First-principles data

AgGaScZn in F-43m, cubic
functional: r2SCAN
average net Bader charge per Sc atom: 1.42 e
average net Bader charge per Ag atom: -0.57 e
average net Bader charge per Zn atom: -0.31 e
average net Bader charge per Ga atom: -0.55 e

C16H16Br2O4S2 in C2/c, monoclinic
functional: r2SCAN+rVV10
formation energy per atom: -0.2 eV/atom

HfPd4Sc in C2/m, monoclinic
functional: r2SCAN
ε2^inter(3 eV): 11
ε2^inter(5 eV): 12

Pb3TcO6 in Cmc21
functional: r2SCAN+rVV10
conduction-band density-of-states effective mass: 2.5 m₀
conduction band effective density of states Nc at 300 K: 9.8e+19 cm⁻³
energy offset of the next same-spin conduction band: 0.00 eV
valence-band hole effective mass: 7.2 m₀
DOS effective mass m*_DOS (holes): 6.4 m₀
VB effective density of states at 300 K: 4.1e+20 cm⁻³

AlLiOS in Pmc21, orthorhombic
functional: r2SCAN
average atomic basin volume of lithium from Bader analysis: 3.6 Å^3
average atomic basin volume of aluminum from Bader analysis: 4.1 Å^3
average atomic basin volume of oxygen from Bader analysis: 18.6 Å^3
average atomic basin volume of sulfur from Bader analysis: 34.1 Å^3

C6Nb2Sc3W in C2/m, monoclinic
functional: r2SCAN
bare conduction-electron plasma energy Ep: 4.34 eV
minimum unscreened ħω_p over polarizations: 4.25 eV
energy of the lowest plasmon mode: 21.86 eV
fraction of incident sunlight absorbed by an opaque specimen: 52 %
VLT (10 nm film): 29 %
energy width ΔE of the hyperbolic window: 0.00 eV

Sc2Mn3Ru in P63/mmc, 99Ru Mössbauer spectrum
functional: r2SCAN
Ru Mössbauer isomer shift with respect to ruthenium metal: 0.10 mm/s
quadrupole coupling eQV_zz at the Ru site: -0.51 mm/s
Vzz at the Ru nucleus: -6.55 ×10²¹ V/m²
Ru quadrupolar asymmetry parameter ηQ: 0.95

Cu3Pt12Rh in P4/mmm, tetragonal
functional: r2SCAN
Fermi-level DOS including spin-orbit effects: 0.94 per eV per atom
cohesive energy including spin-orbit coupling: 5.02 eV/atom